DFT results

HSE gives HfNbTi2C4 (P2/m, no. 10) a theoretical VBM–CBM gap of 0.00 eV.
HSE predicts that Ti2CuC (P63/mmc) has a theoretical VBM–CBM gap of 0.00 eV.
GGA-PBEsol predicts that CsKHgSe2 (I-4m2, no. 119) (remark: doubtful: the gap is so narrow that the bands may be crossed or inverted) has a theoretical VBM–CBM gap of 0.08 eV.
HSEsol predicts that SnGe5 (Imm2, no. 44) (remark: doubtful) has a theoretical VBM–CBM gap of 0.36 eV.
DFT-LDA gives Zn2SnSiAs4 (I-42m, no. 121) (under an applied pressure of 1.5 GPa) (remark: doubtful: the gap is so narrow that the bands may be crossed or inverted) a theoretical VBM–CBM gap of 0.12 eV.
HSE12 predicts that Sc3AuIn2Al3 (P-62m, no. 189) has a theoretical VBM–CBM gap of 0.00 eV.
HSE gives V2Al3 (P4/m, no. 83) (same cell size and shape as Ti2Al3) a theoretical VBM–CBM gap of 0.00 eV.
HISS gives Cs2VI3F (Immm, no. 71) a theoretical VBM–CBM gap of 4.13 eV.